Calculated properties

At the DFT-PBE level, an Y2CH2(11-20) slab (#164) (7.3 Å film) (remark: doubtful: it includes the strain energy of another functional's geometry) shows a surface energy of 1.43 J/m2.
At the PET-OMat-S (machine-learned potential) level, Sn_In (next to 4 Sb) in In4BAs2Sb3 (#8) (1 in 12) shows a substitution energy of 0.15 eV.
According to DFT-r2SCAN, a PdNiSi2(001) slab (#11) (5.9 Å film) has a work function of 4.64 eV.
At the DFT-r2SCAN level, neutral V_K in KSnP (#186) (24-atom cell) shows a mean outward shift of the defect site's first shell of neighbours of 0.027 Å and a largest shift of a host atom of 0.058 Å.